At the LAK level, Fe2NF (R-3m) (remark: doubtful: it includes the strain energy of another functional's geometry) shows an E_form of -0.46 eV atom⁻¹. When SiC (P63mc) is measured, the formation enthalpy is -65.2 kJ/mol (6H, 298 K). At the r²SCAN+rVV10 level, moissanite-6H (silicon carbide) (remark: doubtful: it includes the strain energy of another functional's geometry) shows an E_form of -0.36 eV atom⁻¹. At the SevenNet-0 (machine-learned potential) level, HfZr2N3 (I4/mmm, no. 139) ([001] axis strained uniaxially by -1.6%) shows a cell volume per atom of 12.0 Å3/atom. At the PET-MAD-S 1.6 (machine-learned potential) level, Mg7PbSe6Te2 (Amm2) (-2.4% uniaxial strain along [001]) shows a strain-induced change in total energy of 1.112 meV atom⁻¹ and a σ (uniaxial, tension positive) of -0.490 GPa. At the GFN1-xTB (tight binding) level, SnGeSi3 (R3m, no. 160) shows a lowest zone-center optical phonon frequency (negative if imaginary) of 31.84 cm^-1. According to PBE, Bi2CuSn (C2/m, no. 12) (pressurized to 0.5 GPa) has a density of states within about 0.2 eV of the Fermi energy of 0.529 states/eV per atom and a ⟨vF⟩ of 9.625 10⁵ m/s. According to PET-OMat-S (machine-learned potential), Zr3Sn3N8 (R-3m) has an isotropic shear modulus μ (Hill approximation) of 83.73 GPa, an E_Hill of 216.1 GPa, an elastic constant C11 of 292.7 GPa, an elastic constant C12 of 120.9 GPa, an elastic constant C13 of 104.9 GPa and an elastic constant C33 of 299.1 GPa. At the PBE level, Heusler MgNi2In (Fm-3m, no. 225) shows a cell volume per atom of 14.8 Å3/atom. Experiment gives Al (Fm-3m) a bulk modulus of 76 GPa (fcc). According to PBE, fcc aluminum has a K0 of 79 GPa. At the PBE level, GaAl2Sb2As (Imm2, no. 44) shows a cell volume per atom of 27.8 Å3/atom. At the SevenNet-l3i5 (machine-learned potential) level, Ba2HfPbO6 (I4/m) shows a lowest zone-center optical phonon frequency (negative if imaginary) of 14.46 cm^-1. At the PBE level, a 2D form of Sn2CrMoTe6 shows a mean nearest-neighbor separation of 2.792 angstrom, a distance between the outermost atomic planes of 3.504 angstrom, a lattice parameter a of 7.141 angstrom and an avg. NN distance at the Sn site (4 neighbors) of 2.804 angstrom. According to rSCAN, Sn3SiO8 (Immm, no. 71) (+2.25% (001) biaxial strain, out-of-plane dimension fixed) has a harmonic mean of the directional hole effective masses of 1.505 m0. According to PBEsol, NbWAl6 (P4/mmm) has a lowest zone-center optical phonon frequency (negative if imaginary) of 121.4 cm^-1. At the PBE+D3(BJ) level, AlTiO3 (P3m1) shows a cell volume per atom of 10.7 Å3/atom. At the LDA level, rutile iridium oxide ([001] axis strained uniaxially by +1%) shows a lowest zone-center optical phonon frequency (negative if imaginary) of 167.2 cm^-1.